Relaxed structures from a DFT study of Cu on Zn's site next to Na on Zn's site in ZnO (P63mc)

They can include metastable forms and reference structures, such as a clean host or a free molecule. Learned potentials proposed many of the starting structures, and made any amorphous part.

A periodic cell (CuNaO150Zn148, net moment 2 μB), relaxed in HSE06:
300
Lattice="16.2469 0 0 -8.1234 14.0702 0 0 0 15.663" pbc="T T T"
Zn -0.025 1.863 0.012
Zn 3.278 1.878 0.016
Zn 6.515 1.886 0.001
Zn 1.627 4.69 0.006
Zn 3.248 7.503 -0.001
Zn -4.899 10.304 0.012
Zn -1.624 10.321 0.006
Zn 1.623 10.318 -0.001
Zn -3.233 13.157 0.016
O -6.262 13.269 1.809
O 8.13 10.143 1.906
O 6.349 13.227 1.906
O 0.013 1.872 1.982
O 3.288 1.916 1.984
O 6.512 1.885 1.983
O 9.751 1.881 1.98
O 12.984 1.91 1.976
O -1.616 4.694 1.98
O 1.625 4.692 1.988
O 4.879 4.693 1.979
O 8.129 4.691 1.98
O 11.378 4.694 1.978
O -3.242 7.511 1.98
O 0 7.504 1.982
O 3.242 7.502 1.983
O 6.484 7.476 1.975
O 9.771 7.476 1.976
O -4.871 10.332 1.983
O -1.623 10.318 1.988
O 1.619 10.314 1.983
O 4.869 10.316 1.979
O -3.196 13.146 1.985
O 0.004 13.136 1.979
O 3.217 13.134 1.975
Zn 8.135 0.941 2.608
Zn 11.381 0.936 2.597
Zn 14.599 0.939 2.607
Zn 1.664 0.993 2.61
Zn 4.895 0.95 2.618
Zn 0 3.752 2.614
Zn 3.259 3.78 2.622
Zn 6.506 3.762 2.608
Zn 9.754 3.756 2.603
Zn 12.999 3.765 2.611
Zn -1.623 6.568 2.609
Zn 1.622 6.57 2.613
Zn 4.868 6.566 2.61
Zn 8.126 6.576 2.597
Zn 11.384 6.561 2.611
Zn -3.249 9.381 2.614
Zn 0.001 9.377 2.613
Zn 3.253 9.383 2.606
Zn 6.507 9.371 2.596
Zn 9.737 9.361 2.607
Zn -4.806 12.201 2.61
Zn -1.595 12.189 2.622
Zn 1.621 12.19 2.61
Zn 4.87 12.207 2.596
Na 8.147 12.209 2.601
O 1.637 0.936 4.58
O 4.879 0.941 4.601
O 8.125 0.939 4.594
O 11.374 0.941 4.588
O 14.622 0.946 4.596
O 0.004 3.748 4.597
O 3.25 3.755 4.604
O 6.5 3.754 4.594
O 9.751 3.754 4.591
O 13.001 3.758 4.597
O -1.624 6.567 4.595
O 1.622 6.565 4.598
O 4.87 6.563 4.597
O 8.126 6.567 4.588
O 11.379 6.567 4.597
O -3.251 9.386 4.597
O -0.003 9.379 4.598
O 3.247 9.379 4.593
O 6.498 9.375 4.592
O 9.755 9.377 4.596
O -4.87 12.207 4.58
O -1.622 12.194 4.604
O 1.619 12.193 4.597
O 4.869 12.197 4.592
O 8.135 12.202 4.8
Zn 0.002 1.866 5.216
Zn 3.255 1.879 5.227
Zn 6.505 1.88 5.222
Zn 9.753 1.878 5.212
Zn 12.999 1.878 5.215
Zn -1.621 4.69 5.22
Zn 1.624 4.691 5.225
Zn 4.878 4.692 5.224
Zn 8.127 4.694 5.212
Zn 11.374 4.691 5.218
Zn -3.248 7.508 5.221
Zn 0 7.504 5.222
Zn 3.25 7.506 5.217
Zn 6.5 7.506 5.21
Zn 9.75 7.505 5.215
Zn -4.882 10.326 5.216
Zn -1.625 10.318 5.225
Zn 1.626 10.318 5.217
Zn 4.881 10.322 5.206
Zn 8.122 10.322 5.228
Zn -3.245 13.136 5.227
Zn 0.003 13.136 5.224
Zn 3.251 13.133 5.21
Zn 6.501 13.13 5.228
Zn -6.497 13.134 5.259
O 0.005 1.878 7.206
O 3.253 1.88 7.211
O 6.499 1.877 7.209
O 9.747 1.878 7.2
O 12.996 1.883 7.204
O -1.622 4.692 7.207
O 1.625 4.69 7.211
O 4.874 4.688 7.21
O 8.124 4.689 7.2
O 11.373 4.691 7.205
O -3.247 7.506 7.207
O -0.001 7.504 7.208
O 3.246 7.501 7.204
O 6.495 7.496 7.2
O 9.753 7.5 7.204
O -4.87 10.323 7.206
O -1.625 10.319 7.211
O 1.62 10.318 7.204
O 4.869 10.316 7.199
O 8.124 10.294 7.234
O -3.245 13.134 7.211
O -0.003 13.135 7.21
O 3.24 13.134 7.2
O 6.478 13.146 7.234
O -6.474 13.147 7.252
Zn 1.627 0.95 7.846
Zn 4.876 0.94 7.835
Zn 8.127 0.941 7.828
Zn 11.373 0.939 7.82
Zn 14.62 0.946 7.83
Zn 0 3.752 7.83
Zn 3.25 3.755 7.834
Zn 6.502 3.754 7.828
Zn 9.749 3.753 7.824
Zn 12.998 3.755 7.826
Zn -1.624 6.567 7.832
Zn 1.624 6.567 7.83
Zn 4.872 6.566 7.825
Zn 8.123 6.567 7.82
Zn 11.375 6.565 7.826
Zn -3.25 9.381 7.83
Zn 0 9.38 7.83
Zn 3.247 9.379 7.82
Zn 6.491 9.374 7.822
Zn 9.753 9.376 7.83
Zn -4.863 12.191 7.846
Zn -1.622 12.194 7.834
Zn 1.623 12.193 7.825
Zn 4.864 12.192 7.822
Zn 8.119 12.192 7.781
O 1.626 0.945 9.835
O 4.874 0.939 9.826
O 8.124 0.939 9.816
O 11.37 0.94 9.807
O 14.623 0.947 9.821
O 3.249 3.75 9.823
O -0.001 3.753 9.82
O 6.499 3.753 9.816
O 9.748 3.753 9.812
O 12.998 3.756 9.814
O -1.625 6.566 9.819
O 1.622 6.564 9.817
O 4.869 6.562 9.812
O 8.123 6.563 9.807
O 11.376 6.566 9.814
O -3.25 9.38 9.82
O -0.004 9.379 9.817
O 3.24 9.376 9.807
O 6.49 9.372 9.812
O 9.755 9.377 9.822
O -4.868 12.193 9.835
O -1.627 12.196 9.823
O 1.618 12.192 9.812
O 4.862 12.191 9.812
O 8.118 12.192 9.794
Zn -0.003 1.88 10.443
Zn 3.253 1.878 10.448
Zn 6.503 1.879 10.438
Zn 9.749 1.878 10.436
Zn 12.991 1.879 10.43
Zn -1.626 4.691 10.44
Zn 1.624 4.691 10.44
Zn 4.875 4.691 10.438
Zn 8.125 4.691 10.436
Zn 11.372 4.69 10.436
Zn -3.25 7.503 10.44
Zn -0.001 7.504 10.441
Zn 3.248 7.504 10.436
Zn 6.497 7.498 10.429
Zn 9.747 7.498 10.43
Zn -4.872 10.314 10.443
Zn -1.625 10.317 10.44
Zn 1.623 10.318 10.436
Zn 4.866 10.314 10.423
Zn 8.117 10.317 10.41
Zn -6.511 13.126 10.41
Zn -3.246 13.135 10.448
Zn 0.001 13.134 10.438
Zn 3.243 13.134 10.429
Zn 6.494 13.129 10.409
O 0.01 1.871 12.438
O 3.243 1.868 12.444
O 6.5 1.877 12.426
O 9.748 1.878 12.422
O 12.992 1.879 12.416
O -1.621 4.688 12.429
O 1.623 4.688 12.429
O 4.871 4.685 12.426
O 8.125 4.69 12.422
O 11.374 4.691 12.423
O -3.25 7.509 12.429
O -0.002 7.504 12.428
O 3.246 7.501 12.423
O 6.496 7.494 12.414
O 9.748 7.499 12.416
O -4.873 10.33 12.438
O -1.628 10.319 12.429
O 1.62 10.317 12.423
O 4.863 10.312 12.406
O 8.117 10.313 12.404
O -6.513 13.124 12.412
O -3.26 13.132 12.444
O -0.006 13.133 12.426
O 3.238 13.136 12.414
O 6.49 13.13 12.404
Zn 1.623 0.919 13.017
Zn 8.128 0.94 13.048
Zn 11.372 0.937 13.047
Zn 14.612 0.935 13.025
Zn 3.248 3.755 13.049
Zn 6.502 3.756 13.048
Zn 9.75 3.754 13.049
Zn 12.996 3.751 13.048
Zn -1.626 6.566 13.049
Zn 1.624 6.567 13.05
Zn 4.872 6.565 13.046
Zn 8.122 6.567 13.047
Zn 11.371 6.566 13.048
Zn 0 9.38 13.05
Zn 3.245 9.378 13.048
Zn 6.486 9.373 13.023
Zn 9.74 9.375 13.026
Zn -4.892 12.203 13.018
Zn -1.623 12.192 13.049
Zn 1.622 12.193 13.046
Zn 4.861 12.188 13.023
Zn 8.1 12.181 13.016
Zn 4.883 0.944 13.051
Zn 0 3.752 13.052
Zn -3.25 9.381 13.052
O 4.882 0.943 15.037
O 8.127 0.938 15.033
O 11.377 0.935 15.03
O 14.629 0.946 15.003
O 0.014 3.725 15.042
O 3.242 3.735 15.036
O 6.5 3.756 15.033
O 9.751 3.755 15.034
O 13.004 3.754 15.031
O -1.626 6.566 15.037
O 1.621 6.559 15.036
O 4.867 6.561 15.03
O 8.123 6.573 15.03
O 11.377 6.572 15.031
O -3.266 9.406 15.042
O -0.008 9.381 15.036
O 3.241 9.376 15.032
O 6.48 9.376 14.999
O 9.758 9.384 15.003
O -1.643 12.197 15.036
O 1.616 12.191 15.03
O 4.86 12.181 14.999
O 8.147 12.21 15.014
O 1.647 0.849 15.058
O -4.939 12.26 15.059
Zn 9.756 1.877 15.66
Zn 13 1.874 15.66
Zn -1.62 4.686 15.659
Zn 4.874 4.691 15.659
Zn 8.128 4.698 15.66
Zn 11.378 4.694 15.658
Zn -3.251 7.511 15.659
Zn 0 7.505 15.661
Zn 6.493 7.509 15.66
Zn 9.747 7.509 15.66
Zn 4.871 10.317 15.659
Zn 8.11 10.286 15.654
Cu -6.518 13.121 15.653
Zn 0 13.133 15.66
Zn 3.25 13.126 15.66
Zn 6.463 13.138 15.654

A periodic cell (CuNaO150Zn148, charge -1, net moment 1 μB), relaxed in HSE06:
300
Lattice="16.2469 0 0 -8.1234 14.0702 0 0 0 15.663" pbc="T T T"
Zn -0.022 1.878 0.006
Zn 3.23 1.867 0.007
Zn 6.488 1.87 0.002
Zn 9.745 1.873 0.001
Zn 12.997 1.872 0.001
Zn -1.631 4.691 0.002
Zn 1.623 4.688 0.002
Zn 4.87 4.69 0
Zn 8.118 4.69 0.001
Zn 11.369 4.688 0
Zn -3.253 7.499 0.002
Zn 0 7.505 -0.001
Zn 3.252 7.506 0
Zn 6.498 7.514 0
Zn 9.744 7.506 0.001
Zn -4.884 10.3 0.006
Zn -1.628 10.319 0.002
Zn 1.627 10.321 0
Cu -6.498 13.133 0.02
Zn -3.268 13.121 0.007
Zn -0.003 13.13 0
Zn 3.257 13.128 0
O 8.133 10.138 1.902
O 6.346 13.232 1.902
O -6.244 13.28 1.859
O -0.001 1.891 1.993
O 3.288 1.931 1.985
O 6.507 1.882 1.986
O 9.746 1.879 1.985
O 12.975 1.913 1.981
O -1.624 4.699 1.988
O 1.623 4.701 1.989
O 4.881 4.7 1.985
O 8.124 4.687 1.985
O 11.371 4.69 1.985
O -3.242 7.502 1.988
O 0.001 7.505 1.986
O 3.245 7.507 1.987
O 6.484 7.476 1.98
O 9.768 7.467 1.981
O -4.862 10.311 1.993
O -1.617 10.312 1.989
O 1.624 10.314 1.987
O 4.871 10.317 1.98
O -3.183 13.139 1.986
O 0.011 13.134 1.985
O 3.217 13.135 1.98
Zn 4.875 0.939 2.6
Zn 8.125 0.938 2.607
Zn 11.378 0.936 2.599
Zn 14.604 0.943 2.597
Zn 1.656 0.976 2.591
Zn -0.001 3.757 2.613
Zn 3.256 3.781 2.617
Zn 6.499 3.755 2.607
Zn 9.748 3.753 2.607
Zn 12.996 3.765 2.614
Zn -1.62 6.569 2.614
Zn 1.624 6.573 2.612
Zn 4.869 6.569 2.613
Zn 8.123 6.573 2.599
Zn 11.383 6.56 2.614
Zn -3.246 9.378 2.613
Zn 0.005 9.377 2.612
Zn 3.258 9.386 2.607
Zn 6.514 9.376 2.591
Zn 9.742 9.363 2.597
Zn -4.827 12.203 2.592
Zn -1.597 12.187 2.617
Zn 1.624 12.19 2.613
Zn 4.877 12.211 2.591
Na 8.172 12.223 2.573
O 1.635 0.949 4.586
O 4.878 0.941 4.594
O 8.124 0.939 4.597
O 11.371 0.941 4.592
O 14.617 0.949 4.595
O 0.002 3.758 4.601
O 3.251 3.763 4.605
O 6.499 3.753 4.597
O 9.748 3.753 4.596
O 12.998 3.76 4.602
O -1.622 6.569 4.601
O 1.624 6.57 4.6
O 4.871 6.566 4.601
O 8.124 6.564 4.592
O 11.379 6.563 4.602
O -3.244 9.38 4.601
O 0.002 9.379 4.6
O 3.25 9.381 4.596
O 6.499 9.375 4.591
O 9.755 9.372 4.595
O -4.86 12.198 4.586
O -1.615 12.192 4.605
O 1.623 12.193 4.601
O 4.869 12.198 4.591
O 8.135 12.202 4.789
Zn 0.002 1.869 5.206
Zn 3.253 1.88 5.214
Zn 6.499 1.877 5.218
Zn 9.749 1.876 5.215
Zn 12.998 1.877 5.213
Zn -1.623 4.691 5.222
Zn 1.625 4.693 5.223
Zn 4.878 4.693 5.224
Zn 8.124 4.692 5.215
Zn 11.371 4.69 5.222
Zn -3.249 7.506 5.222
Zn 0.001 7.506 5.225
Zn 3.251 7.509 5.22
Zn 6.501 7.509 5.211
Zn 9.749 7.505 5.213
Zn -4.88 10.325 5.206
Zn -1.623 10.318 5.223
Zn 1.629 10.319 5.22
Zn 4.885 10.325 5.204
Zn 8.127 10.326 5.217
Zn -6.491 13.138 5.228
Zn -3.245 13.134 5.214
Zn 0.004 13.135 5.224
Zn 3.254 13.133 5.211
Zn 6.507 13.132 5.217
O 0.002 1.882 7.2
O 3.255 1.883 7.204
O 6.499 1.877 7.207
O 9.745 1.877 7.204
O 12.992 1.884 7.203
O -1.625 4.694 7.209
O 1.626 4.694 7.211
O 4.875 4.69 7.211
O 8.122 4.688 7.204
O 11.37 4.689 7.209
O -3.247 7.503 7.209
O 0 7.505 7.211
O 3.247 7.504 7.207
O 6.496 7.497 7.201
O 9.751 7.497 7.203
O -4.869 10.319 7.2
O -1.622 10.318 7.211
O 1.622 10.318 7.207
O 4.87 10.317 7.198
O 8.125 10.296 7.226
O -6.473 13.148 7.231
O -3.241 13.135 7.204
O 0 13.135 7.211
O 3.241 13.134 7.201
O 6.479 13.146 7.226
Zn 1.628 0.947 7.83
Zn 4.872 0.938 7.829
Zn 8.123 0.94 7.831
Zn 11.372 0.939 7.823
Zn 14.622 0.946 7.823
Zn 0 3.752 7.827
Zn 3.25 3.754 7.832
Zn 6.499 3.752 7.831
Zn 9.746 3.752 7.829
Zn 12.997 3.754 7.829
Zn -1.624 6.567 7.834
Zn 1.625 6.568 7.834
Zn 4.873 6.567 7.828
Zn 8.123 6.567 7.823
Zn 11.374 6.566 7.829
Zn -3.25 9.381 7.827
Zn 0.001 9.381 7.834
Zn 3.25 9.382 7.824
Zn 6.496 9.377 7.821
Zn 9.754 9.377 7.823
Zn -4.866 12.193 7.83
Zn -1.624 12.195 7.832
Zn 1.624 12.194 7.828
Zn 4.869 12.194 7.821
Zn 8.126 12.197 7.772
O 1.625 0.945 9.816
O 4.872 0.937 9.817
O 8.12 0.938 9.818
O 11.368 0.94 9.809
O 14.62 0.948 9.811
O -0.001 3.757 9.813
O 3.248 3.752 9.819
O 6.497 3.75 9.818
O 9.746 3.751 9.816
O 12.996 3.756 9.815
O -1.625 6.567 9.82
O 1.623 6.566 9.82
O 4.87 6.564 9.814
O 8.122 6.562 9.809
O 11.374 6.564 9.815
O -3.247 9.378 9.813
O -0.001 9.38 9.82
O 3.243 9.377 9.81
O 6.492 9.374 9.809
O 9.755 9.374 9.811
O -4.869 12.192 9.816
O -1.627 12.194 9.819
O 1.62 12.193 9.814
O 4.865 12.193 9.809
O 8.125 12.196 9.784
Zn -0.001 1.878 10.436
Zn 3.247 1.874 10.447
Zn 6.494 1.874 10.444
Zn 9.746 1.875 10.441
Zn 12.994 1.877 10.434
Zn -1.626 4.689 10.442
Zn 1.623 4.689 10.444
Zn 4.872 4.689 10.442
Zn 8.121 4.69 10.442
Zn 11.371 4.69 10.441
Zn -3.251 7.505 10.442
Zn -0.001 7.504 10.445
Zn 3.249 7.505 10.442
Zn 6.498 7.502 10.434
Zn 9.746 7.502 10.434
Zn -4.873 10.318 10.436
Zn -1.627 10.318 10.444
Zn 1.625 10.319 10.442
Zn 4.871 10.317 10.428
Zn 8.123 10.323 10.407
Zn -6.503 13.131 10.422
Zn -3.253 13.132 10.447
Zn -0.002 13.132 10.442
Zn 3.247 13.134 10.434
Zn 6.502 13.131 10.407
O -0.002 1.881 12.417
O 3.243 1.873 12.43
O 6.492 1.873 12.429
O 9.742 1.875 12.426
O 12.987 1.879 12.416
O -1.627 4.69 12.427
O 1.622 4.69 12.428
O 4.87 4.688 12.427
O 8.119 4.686 12.426
O 11.369 4.689 12.425
O -3.251 7.503 12.427
O -0.001 7.504 12.43
O 3.247 7.504 12.426
O 6.497 7.496 12.416
O 9.745 7.495 12.416
O -4.871 10.315 12.417
O -1.627 10.316 12.428
O 1.623 10.318 12.426
O 4.867 10.315 12.408
O 8.122 10.312 12.393
O -6.498 13.133 12.41
O -3.256 13.129 12.431
O -0.005 13.131 12.427
O 3.241 13.135 12.416
O 6.493 13.135 12.393
Zn 14.619 0.937 13.031
Zn 6.498 9.381 13.03
Zn 9.745 9.379 13.031
Zn 4.874 12.194 13.03
Zn 8.116 12.191 13.024
Zn 1.613 0.931 13.062
Zn 4.865 0.933 13.059
Zn 8.118 0.936 13.054
Zn 11.371 0.937 13.052
Zn -0.003 3.749 13.057
Zn 3.245 3.748 13.056
Zn 6.494 3.75 13.054
Zn 12.995 3.75 13.052
Zn 9.745 3.751 13.053
Zn -1.627 6.565 13.054
Zn 1.625 6.565 13.055
Zn 4.874 6.566 13.052
Zn 8.12 6.566 13.052
Zn 11.369 6.566 13.052
Zn -3.254 9.381 13.057
Zn -0.001 9.382 13.055
Zn 3.252 9.382 13.054
Zn -4.887 12.189 13.062
Zn -1.631 12.193 13.056
Zn 1.624 12.195 13.052
O 4.863 0.932 15.041
O 8.117 0.938 15.038
O 11.367 0.938 15.034
O 1.596 0.966 15.038
O 14.612 0.958 15.003
O 6.495 3.748 15.038
O -0.006 3.763 15.04
O 3.247 3.754 15.038
O 9.743 3.75 15.037
O 12.993 3.756 15.034
O -1.625 6.567 15.038
O 1.625 6.567 15.039
O 4.871 6.564 15.034
O 8.12 6.562 15.034
O 11.373 6.562 15.034
O -3.243 9.37 15.04
O 0 9.381 15.039
O 3.247 9.38 15.036
O 6.483 9.371 15.002
O 9.76 9.362 15.003
O -4.865 12.156 15.038
O -1.625 12.192 15.038
O 1.621 12.194 15.034
O 4.858 12.187 15.002
O 8.113 12.189 14.989
Zn 8.125 10.313 15.644
Zn 6.495 13.138 15.644
Zn 4.883 10.324 15.656

A periodic cell (CuNaO150Zn148, net moment 2 μB), relaxed in DD-r2SCAN (23.1% exact exchange):
300
Lattice="16.1289 0 0 -8.0644 13.968 0 0 0 15.5288" pbc="T T T"
Zn -0.02 1.847 0.007
Zn 3.253 1.863 0.015
Zn 6.468 1.872 0.001
Zn 1.615 4.656 0.005
Zn -4.862 10.234 0.007
Zn -1.612 10.246 0.005
Zn -3.212 13.06 0.015
O -6.221 13.17 1.786
O 8.071 10.071 1.891
O 6.305 13.129 1.891
O 0.013 1.858 1.964
O 3.262 1.9 1.969
O 6.465 1.871 1.967
O 9.682 1.867 1.964
O 12.892 1.896 1.959
O -1.604 4.659 1.963
O 1.612 4.657 1.972
O 4.843 4.658 1.963
O 8.07 4.658 1.964
O 11.296 4.66 1.962
O -0.001 7.45 1.966
O 3.218 7.447 1.967
O 6.436 7.423 1.96
O 9.7 7.424 1.959
O -3.219 7.457 1.963
O -1.612 10.243 1.972
O 1.606 10.238 1.967
O 4.831 10.239 1.962
O -4.836 10.258 1.964
O 0.004 13.041 1.963
O 3.194 13.037 1.96
O -3.175 13.05 1.969
Zn 4.858 0.943 2.595
Zn 8.076 0.933 2.584
Zn 11.301 0.928 2.573
Zn 14.496 0.934 2.584
Zn 1.65 0.983 2.586
Zn 0 3.724 2.59
Zn 6.459 3.734 2.584
Zn 9.683 3.729 2.579
Zn 12.905 3.738 2.588
Zn 3.235 3.752 2.599
Zn -1.611 6.52 2.585
Zn 1.609 6.521 2.589
Zn 4.832 6.518 2.587
Zn 8.067 6.53 2.573
Zn 11.302 6.514 2.588
Zn -3.227 9.313 2.59
Zn 0 9.308 2.589
Zn 3.227 9.313 2.583
Zn 6.457 9.304 2.575
Zn 9.669 9.294 2.584
Zn -4.776 12.112 2.586
Zn -1.585 12.101 2.599
Zn 1.609 12.1 2.587
Zn 4.834 12.115 2.575
Na 8.09 12.121 2.581
O 1.626 0.928 4.542
O 11.292 0.934 4.549
O 8.067 6.519 4.549
O -4.835 12.119 4.542
O 4.843 0.934 4.562
O 8.065 0.932 4.556
O 14.516 0.94 4.558
O 0.004 3.72 4.559
O 3.226 3.727 4.566
O 6.452 3.726 4.556
O 9.68 3.727 4.551
O 12.906 3.731 4.558
O -1.613 6.519 4.556
O 1.61 6.516 4.559
O 4.834 6.514 4.558
O 11.297 6.519 4.558
O -3.229 9.318 4.559
O -0.004 9.311 4.559
O 3.222 9.311 4.555
O 6.449 9.305 4.554
O 9.685 9.308 4.558
O -1.611 12.106 4.566
O 1.606 12.104 4.558
O 4.831 12.108 4.554
O 8.076 12.113 4.762
Zn 0.003 1.851 5.172
Zn 3.231 1.865 5.182
Zn 6.458 1.866 5.177
Zn 9.682 1.864 5.165
Zn 12.903 1.865 5.169
Zn -1.609 4.656 5.175
Zn 1.612 4.656 5.18
Zn 4.843 4.657 5.179
Zn 8.068 4.66 5.165
Zn 11.291 4.657 5.172
Zn -0.001 7.449 5.176
Zn 6.452 7.449 5.164
Zn 9.679 7.449 5.169
Zn -3.225 7.454 5.175
Zn 3.225 7.451 5.171
Zn -1.614 10.243 5.18
Zn 1.613 10.243 5.171
Zn 4.844 10.247 5.161
Zn 8.063 10.244 5.18
Zn -4.847 10.252 5.172
Zn -6.447 13.04 5.215
Zn -3.222 13.041 5.182
Zn 0.002 13.04 5.179
Zn 3.225 13.038 5.164
Zn 6.451 13.036 5.18
O 0.006 1.864 7.145
O 6.451 1.863 7.148
O 9.676 1.864 7.138
O 12.901 1.869 7.143
O -1.61 4.658 7.146
O 4.839 4.653 7.149
O 8.065 4.654 7.138
O 11.29 4.657 7.143
O -0.001 7.449 7.147
O 3.222 7.446 7.143
O 6.448 7.44 7.138
O 9.682 7.445 7.143
O -3.223 7.452 7.146
O -4.835 10.248 7.145
O 1.607 10.242 7.143
O 4.833 10.24 7.138
O -0.003 13.039 7.149
O 3.215 13.039 7.138
O 3.229 1.866 7.152
O 1.613 4.655 7.151
O -1.614 10.244 7.151
O 8.065 10.218 7.172
O -3.222 13.039 7.152
O -6.426 13.052 7.192
O 6.43 13.051 7.172
Zn 8.059 12.103 7.709
Zn 1.615 0.943 7.78
Zn 4.84 0.933 7.767
Zn 8.068 0.934 7.76
Zn 11.29 0.932 7.751
Zn 14.514 0.939 7.761
Zn -0.001 3.725 7.763
Zn 3.227 3.727 7.767
Zn 6.455 3.727 7.76
Zn 9.678 3.725 7.756
Zn 12.903 3.728 7.758
Zn -1.613 6.519 7.764
Zn 1.611 6.519 7.762
Zn 4.836 6.517 7.756
Zn 8.064 6.519 7.751
Zn 11.293 6.517 7.758
Zn -3.227 9.312 7.763
Zn -0.001 9.311 7.762
Zn 3.222 9.31 7.751
Zn 6.443 9.304 7.753
Zn 9.683 9.307 7.761
Zn -4.827 12.102 7.78
Zn -1.611 12.106 7.767
Zn 1.61 12.104 7.756
Zn 4.827 12.103 7.753
O 4.839 0.932 9.743
O 8.065 0.932 9.732
O 11.287 0.933 9.723
O 14.517 0.94 9.738
O -0.001 3.725 9.737
O 3.225 3.722 9.74
O 6.452 3.725 9.732
O 9.678 3.725 9.728
O 12.904 3.729 9.73
O -1.614 6.518 9.736
O 1.609 6.516 9.734
O 4.833 6.514 9.729
O 8.064 6.515 9.723
O 11.293 6.517 9.73
O -3.226 9.312 9.737
O -0.004 9.311 9.734
O 3.216 9.307 9.723
O 6.442 9.303 9.727
O 9.685 9.309 9.738
O -1.616 12.107 9.74
O 1.606 12.103 9.729
O 4.826 12.103 9.727
O 8.059 12.103 9.709
O 1.614 0.938 9.754
O -4.832 12.104 9.754
Zn 6.457 1.866 10.347
Zn 9.679 1.864 10.346
Zn 12.896 1.865 10.339
Zn -1.615 4.657 10.35
Zn 1.612 4.657 10.35
Zn 4.84 4.656 10.348
Zn 8.066 4.657 10.346
Zn 11.289 4.656 10.345
Zn -3.227 7.448 10.35
Zn 3.224 7.449 10.346
Zn 6.45 7.443 10.338
Zn 9.676 7.443 10.339
Zn -1.613 10.242 10.35
Zn 1.611 10.242 10.346
Zn 4.83 10.239 10.33
Zn 8.058 10.241 10.316
Zn -6.465 13.03 10.321
Zn 0.001 13.039 10.348
Zn 3.218 13.039 10.338
Zn 6.446 13.033 10.316
Zn -0.003 1.867 10.353
Zn 3.23 1.865 10.359
Zn -0.001 7.45 10.35
Zn -4.837 10.239 10.353
Zn -3.222 13.04 10.359
O 0.01 1.858 12.333
O 3.221 1.855 12.339
O 6.454 1.864 12.32
O 9.678 1.865 12.317
O 12.898 1.865 12.31
O -1.61 4.654 12.323
O 1.611 4.654 12.323
O 4.836 4.651 12.32
O 8.066 4.656 12.317
O 11.291 4.657 12.317
O -0.002 7.449 12.322
O 3.222 7.446 12.317
O 6.449 7.438 12.307
O 9.677 7.444 12.31
O -3.226 7.454 12.323
O -1.616 10.244 12.323
O 1.608 10.242 12.317
O 4.826 10.237 12.299
O 8.057 10.237 12.296
O -4.838 10.255 12.333
O -6.467 13.028 12.309
O -3.235 13.037 12.339
O -0.006 13.038 12.32
O 3.214 13.041 12.307
O 6.442 13.034 12.296
Zn 1.612 0.914 12.906
Zn 4.849 0.938 12.939
Zn 8.069 0.933 12.936
Zn 11.289 0.93 12.934
Zn 14.506 0.927 12.911
Zn 0 3.725 12.939
Zn 3.225 3.728 12.936
Zn 6.455 3.729 12.936
Zn 9.679 3.726 12.936
Zn 12.901 3.724 12.935
Zn -1.615 6.518 12.937
Zn 1.612 6.519 12.937
Zn 4.836 6.517 12.933
Zn 8.063 6.519 12.934
Zn 11.288 6.518 12.935
Zn -3.226 9.312 12.939
Zn -0.001 9.311 12.937
Zn 3.222 9.31 12.935
Zn 6.438 9.304 12.908
Zn 9.669 9.306 12.911
Zn -4.855 12.114 12.906
Zn -1.611 12.104 12.936
Zn 1.61 12.105 12.933
Zn 4.825 12.099 12.908
Zn 8.039 12.091 12.899
O 1.638 0.837 14.93
O 4.847 0.936 14.909
O 8.068 0.931 14.906
O 11.296 0.927 14.903
O 14.525 0.937 14.874
O 0.014 3.697 14.913
O 3.218 3.707 14.909
O 6.453 3.729 14.906
O 9.681 3.727 14.906
O 12.91 3.725 14.903
O -1.615 6.518 14.909
O 1.609 6.512 14.908
O 4.831 6.513 14.902
O 8.064 6.526 14.903
O 11.294 6.525 14.903
O -3.243 9.339 14.913
O -0.008 9.312 14.908
O 3.216 9.307 14.904
O 6.432 9.308 14.87
O 9.686 9.318 14.874
O -1.633 12.108 14.909
O 1.604 12.103 14.902
O 4.825 12.091 14.87
O 8.088 12.119 14.886
O -4.908 12.175 14.93
Zn 9.686 1.863 15.524
Zn 12.909 1.858 15.525
Zn -1.607 4.651 15.523
Zn 4.837 4.655 15.524
Zn 8.069 4.664 15.524
Zn 11.296 4.66 15.522
Zn 0 7.45 15.526
Zn 3.224 7.448 15.526
Zn -3.228 7.458 15.523
Zn 6.445 7.455 15.525
Zn 9.677 7.457 15.525
Zn 1.61 10.243 15.526
Zn 4.834 10.241 15.523
Zn 8.049 10.21 15.517
Cu -6.475 13.024 15.511
Zn -0.001 13.037 15.524
Zn 3.227 13.029 15.525
Zn 6.414 13.041 15.517
